{"compound": "hexagonal BaC8", "space_group": "No. 191", "method": "r2SCAN", "bulk modulus [GPa]": 141}
{"compound": "orthorhombic Cr2FeAl", "space_group": "No. 71", "method": "r2SCAN", "bulk modulus [GPa]": 123}
{"compound": "γ-CaP2O6", "space_group": "Cc", "method": "r2SCAN", "bulk modulus [GPa]": 66}
{"compound": "BaV2As2", "space_group": "I4/mmm", "method": "r2SCAN", "bulk modulus [GPa]": 62}
{"compound": "Sc3AgGa2", "space_group": "P4/mmm", "method": "r2SCAN", "bulk modulus [GPa]": 86}
{"compound": "monoclinic Tl2SnS3", "space_group": "No. 12", "method": "r2SCAN+rVV10", "bulk modulus [GPa]": 28}
{"compound": "Ti6TaZn5", "space_group": "Immm", "method": "r2SCAN", "bulk modulus [GPa]": 123}
{"compound": "orthorhombic V11Pt", "space_group": "No. 71", "method": "r2SCAN", "bulk modulus [GPa]": 208}
{"compound": "rhombohedral Sc4PdGaAl2", "space_group": "No. 166", "method": "r2SCAN", "bulk modulus [GPa]": 90}
{"compound": "tetragonal Sc4Mg3Pd", "space_group": "No. 123", "method": "r2SCAN", "bulk modulus [GPa]": 60}
{"compound": "tetragonal Zr2Ni2GaBi", "space_group": "No. 122", "method": "r2SCAN", "bulk modulus [GPa]": 127}
{"compound": "triclinic Ni2Ti3V(PO4)6", "space_group": "No. 1", "method": "r2SCAN+U", "bulk modulus [GPa]": 144}
{"compound": "Co2PdP", "space_group": "Cmcm", "method": "r2SCAN", "bulk modulus [GPa]": 195}
{"compound": "tetragonal Sr6MgAg", "space_group": "No. 139", "method": "r2SCAN", "bulk modulus [GPa]": 16}
{"compound": "triclinic FeV5O12", "space_group": "No. 1", "method": "r2SCAN+U", "bulk modulus [GPa]": 68}
{"compound": "monoclinic La2PdCu2", "space_group": "No. 12", "method": "r2SCAN", "bulk modulus [GPa]": 62}
{"compound": "rhombohedral TiMoC2", "space_group": "No. 160", "method": "r2SCAN", "bulk modulus [GPa]": 310}
{"compound": "LaGaSe2", "space_group": "Pmc21", "method": "r2SCAN+rVV10", "bulk modulus [GPa]": 65}
{"compound": "rhombohedral Sc4PdCu2Ga", "space_group": "No. 166", "method": "r2SCAN", "bulk modulus [GPa]": 99}
{"compound": "trigonal SrCa2Sb2", "space_group": "No. 164", "method": "r2SCAN+rVV10", "bulk modulus [GPa]": 34}
{"compound": "tetragonal MgCdS2", "space_group": "No. 115", "method": "r2SCAN", "bulk modulus [GPa]": 60}
{"compound": "perovskite CaRhO3", "space_group": "Pnma", "method": "r2SCAN", "bulk modulus [GPa]": 185}
{"compound": "orthorhombic CoGa2TeO8", "space_group": "No. 65", "method": "r2SCAN+U", "bulk modulus [GPa]": 208}
{"compound": "SrNiCuSi", "space_group": "P63mc", "method": "r2SCAN", "bulk modulus [GPa]": 79}